H-covered Si(001)-2×1, reaction SiCl2(g) + H* → SiHCl2* (insertion in a surface bond) at a surface Si atom, 2.36 nm² cell by transition-state theory on HSE06-D3(BJ)//r2SCAN+rVV10 (remark: not checked against measurements) -> log10 of the reaction rate per free site in s⁻¹ from the gas at 1 Torr and 400 °C 2.4, log10 of the reaction rate per free site in s⁻¹ from the gas at 1 Torr and 600 °C 2.3, log10 of the reaction rate per free site in s⁻¹ from the gas at 1 Torr and 800 °C 2.2, log10 of the reaction rate per free site in s⁻¹ from the gas at 1 Torr and 1000 °C 2.2, log10 k<sub>ads</sub>→TS (k in s⁻¹) at 400 °C 7.0, log10 k<sub>ads</sub>→TS (k in s⁻¹) at 600 °C 8.2
α-cristobalite SiO2(101) with 4.9 single silanols per nm², reaction O-Hf(C5H5)(NMe2)2* + H → O-Hf(C5H5)(NMe2)* + HNMe2 (ligand's removal by a hydrogen atom; following O-H* + HfCp(NMe2)3 → O-Hf(C5H5)(NMe2)2* + HNMe2; the grafted Hf is bonded to one O of the surface), 1.63 nm² cell by transition-state theory on ωB97M-V//r2SCAN+rVV10 (remark: not checked against measurements) -> log10 of the reaction rate per free site in s⁻¹ from the gas at 1 Torr and 100 °C 5.5, log10 of the reaction rate per free site in s⁻¹ from the gas at 1 Torr and 200 °C 5.4, log10 of the reaction rate per free site in s⁻¹ from the gas at 1 Torr and 300 °C 5.3, log10 of the reaction rate per free site in s⁻¹ from the gas at 1 Torr and 400 °C 5.2